Calculated properties

Calculations on the Rb2NiAs2(100) surface (#63) (6.8 Å film) with DFT-PBEsol yield an EA of 1.36 eV. With DFT-HSE06, we obtain for the KGaPo2(101) surface (#140) (11.0 Å film) an ionisation energy of 4.90 eV. Calculations on a 2D form of ordered W0.5Mo0.5S2 (#35) (3 layers) with DFT (LDA) yield an EA of 4.42 eV. With DFT (LDA), we obtain for the AuHgS(001) surface (#12) (6.5 Å film) (remark: doubtful) a work function Φ of 5.09 eV. With DFT-r2SCAN, we obtain for the Sc3Pt2Al(100) surface (#71) (5.3 Å film) a surface energy σ of 1.54 J/m2. Calculations on Bi12As4SbS23 (#8) with PBEsol+D3 (remark: doubtful) yield a highest spin moment of any atom of 0.104 μB. With DFT-r2SCAN, we obtain for a W-for-Y substitution (W_Y) in YVO4 (yttrium orthovanadate) (#15) (1 in 4) an a-axis lattice constant of 6.709 Å, a unit-cell parameter b of 10.84 Å, a lattice constant c of 4.819 Å, an average bond length at the dopant site (8 nearest neighbors) of 2.084 Å and a ΔV/V (per-atom volumes) of -6.845 %. Calculations on Ti5Mn4Fe (#123) with DFT-PBEsol yield a total magnetic moment per atom of 0.23 μ_B/atom. With BEEF-vdW, we obtain for a Pd-for-Pt substitution (Pd_Pt) (next to 8 Pt and 4 Y) in YMnPt6 (#123) (1 in 24) a density of electronic states g(E) within roughly 0.4 eV on either side of the Fermi level of 0.748 states/eV per atom, a spin polarization P close to the Fermi level of 9.40 %, a net magnetic moment of the simulation cell (spin only) of 17.31 μB and a highest spin moment of any atom of 3.886 μB. With DFT-PBEsol, we obtain for Ca2PtSi (P21/m) a cell volume per atom of 23.8 A^3/atom. Calculations on Mg3TaPd4 (P4/mmm) with DFT-PBEsol yield a wavenumber of the lowest-lying optical phonon at the Brillouin zone centre (negative if imaginary) of 59.78 cm⁻¹. With DFT-PBEsol, we obtain for Pt3Cu4 (#12) a density of electronic states g(E) within roughly 0.2 eV on either side of the Fermi level of 0.581 states/eV per atom, a Hill shear modulus of 68.64 GPa, a Young's modulus (Voigt–Reuss–Hill average) of 186.1 GPa, a Poisson's ratio (Voigt–Reuss–Hill average) of 0.356, a polycrystalline P-wave velocity of 4.478 km/s and a shear sound speed (polycrystalline) of 2.120 km/s. Calculations on V4Ni2P3 (#38) with DFT-PBEsol yield a B0 of 233 GPa. With DFT-HSE06, we obtain for a Br-for-Cl substitution (Br_Cl) in Tl2TiFCl4 (#123) (1 in 16) an a-axis lattice constant of 7.627 Å, a lattice constant c of 3.962 Å, an average distance from the dopant site to its nearest neighbor of 2.614 Å and a ΔV/V (per-atom volumes) of 0.668 %. With DFT-PBEsol, we obtain for a Si-for-Ge substitution (Si_Ge) (next to 1 Ge and 4 Rh) in Y2IrRh3Ge4 (#21) (1 in 12) a density of electronic states g(E) within roughly 0.4 eV on either side of the Fermi level of 0.454 states/eV per atom. With SevenNet-l3i5 (machine-learned potential), we obtain for the Pb4SnS5(010) surface (#12) (4.1 Å film) a surface energy σ of 0.14 J/m2.